DFT results

Formula	Case	Theory	Remark	Result
sigma-5 (310)[001] symmetric tilt grain boundary in fcc Cu with P impurity	on the Cu site under the strongest compression, 1 solute/0.81 nm²	r2SCAN meta-GGA	this method missed its lab check	solute binding energy relative to a substitutional site in bulk Cu, negative if bound -0.73 eV
Ni at the coincidence interface of Cu(111) with Ti-terminated TiN(111)	one solute atom per 0.66 nm², matched at 4:3 surface cells, rotated by 30°, TiN strained by -2.4% and -2.4%	r2SCAN meta-GGA	not checked against measurements; an idealized interface, with no sites tried inside the TiN	ΔE$_{seg}$ for the most stable segregation site, bulk Cu substitutional reference (negative = attractive) -0.24 eV
magnesium at the coincidence interface of copper (111) with silicon-terminated 3C-SiC(111)	area per solute 0.72 nm², supercell with 13:9 surface cells, rotation angle 13.9°, in-plane strains in SiC of -1.4% and -1.4%	RPBE	not checked against measurements; an idealized interface, with no sites tried inside the SiC	ΔE$_{seg}$ for the most stable segregation site, bulk Cu substitutional reference (negative = attractive) -0.25 eV
Hf at the coincidence-site interface formed by joining Cu(111) to Ru(0001)	area per solute 0.72 nm², surface cell ratio 13:12, relative rotation 16.1°, residual Ru strain -2.7% / -2.7%	RPBE	not checked against measurements; an idealized interface, with no sites tried inside the Ru	ΔE$_{seg}$ for the most stable segregation site, bulk Cu substitutional reference (negative = attractive) -0.91 eV
P at the coincidence interface of Cu(111) with Ta-terminated WC-type TaN(0001)	one solute atom per 0.66 nm², matched at 4:3 surface cells, rotated by 30°, TaN strained by -0.6% and -0.6%	r2SCAN meta-GGA	not checked against measurements; an idealized interface, with no sites tried inside the TaN	ΔE$_{seg}$ for the most stable segregation site, bulk Cu substitutional reference (negative = attractive) -0.81 eV
Mg at the Cu(111)/Ta$_{2}$N(0001) coincidence interface (trigonal Ta$_{2}$N, Ta-terminated)	area per solute 0.72 nm², supercell with 13:9 surface cells, rotation angle 13.9°, in-plane strains in Ta$_{2}$N of -1.2% and -1.2%	GGA-PBEsol	not checked against measurements; an idealized interface, with no sites tried inside the Ta2N	ΔE$_{seg}$ for the most stable segregation site, bulk Cu substitutional reference (negative = attractive) -0.14 eV
Sn at the coherent interface of Cu(111) with two sheets of h-BN	one solute atom per 0.66 nm², matched at 1:1 surface cells, rotated by 0°, BN strained by 0.7% and 0.7%	r2SCAN+rVV10	not checked against measurements; an idealized interface, with no sites tried inside the BN	ΔE$_{seg}$ for the most stable segregation site, bulk Cu substitutional reference (negative = attractive) -1.11 eV
interfacial Sn in the Cu(111)/bcc-Ta(110) coincidence-lattice supercell	substituting on the most compressed Cu site, one solute atom per 0.78 nm², matched at 14:10 surface cells, rotated by 10.2°, Ta strained by 3.1% and -2.7%	r2SCAN meta-GGA	not checked against measurements; an idealized interface, with no sites tried inside the Ta	solute binding energy relative to a substitutional site in bulk Cu, negative if bound 0.14 eV